First-principles data

## Ba2Au4InGe3 [P-4m2]
r2SCAN results
reflectance at 450 nm: 49 %
reflectance at 550 nm: 51 %
reflectance at 633 nm: 53 %
reflectance at 650 nm: 54 %

## monoclinic CrSiF6·4H2O [P21/c, #14]
r²SCAN+U+rVV10 results
electron effective mass along a direction 16° from [100]: 36 m_e

## tetragonal Co1 Mn1 Sn4 [I422, #97]
r2SCAN results
largest spin magnetic moment in an atom-centered sphere: 3.27 μB

## trigonal Gd2 I2 Si1 [P-3m1, #164], gadolinium-155 Mössbauer spectra
r²SCAN+rVV10 results
δ(Gd) relative to the SmPd3 source: 0.51 mm/s
quadrupole coupling eQV_zz at the Gd site: 0.06 mm/s
gadolinium electric field gradient (Vzz): 0.132 ×10²¹ V/m²
asymmetry parameter of the electric field gradient at Gd: 0.70